Simulation summary

ZrTiFe2Ir2Al2 (P-4m2) by DFT-r2SCAN => stiffness coefficient c11 391 GPa, stiffness coefficient c12 123 GPa, stiffness coefficient c13 136 GPa, stiffness coefficient c33 380 GPa, stiffness coefficient c44 134 GPa, stiffness coefficient c66 126 GPa
WAl6 (Cmcm) by DFT-r2SCAN => stiffness coefficient c44 43.3 GPa, stiffness coefficient c55 41.2 GPa, stiffness coefficient c66 61.9 GPa